- tetragonal Ba₂MgAg₂ (P4/mbm, No. 127), neutral silver self-interstitial (Agᵢ), 30-atom cell, from the pure elements: r²SCAN formation energy 0.29 eV
- tetragonal Ti₃AuAl₂ (P4/mmm, No. 123), neutral aluminum antisite on the gold site (Al_Au), 24-atom cell, from the pure elements: HSE06 (remark: doubtful: it includes the strain energy of another functional's geometry) formation energy -0.33 eV
- monoclinic CsCo₃O₆ (C2/m, No. 12), neutral vacancy on the cobalt sublattice (V_Co) (site 2 of 2), 30-atom cell, from the pure elements: LDA (remark: doubtful: it includes the strain energy of another functional's geometry) formation energy 5.07 eV
- Si7C4Ge3 (P1), neutral Si vacancy (site 2 of 7), 28-atom cell, from the pure elements: MS0 (remark: doubtful: it includes the strain energy of another functional's geometry) formation energy 1.34 eV
- cubic Ba₂ScRuO₆ (Fm3̄m, No. 225), neutral scandium self-interstitial (Scᵢ), 30-atom cell, from the pure elements: r²SCAN (remark: not the ground state; doubtful) formation energy -1.27 eV
- Ga3AlSb4 (C2221), neutral Ga-on-Sb antisite (next to 2 Al and 2 Ga), 32-atom cell, from the pure elements: r²SCAN formation energy 1.76 eV
- Y4SiPTe2 (P2/m), neutral Te vacancy (site 1 of 2), 32-atom cell, from the pure elements: r²SCAN formation energy 4.19 eV
- orthorhombic Cu₂CdGeS₂Te₂ (Fmm2, No. 42), neutral sulfur self-interstitial (Sᵢ), 32-atom cell, from the pure elements: LDA (remark: doubtful: it includes the strain energy of another functional's geometry) formation energy 0.60 eV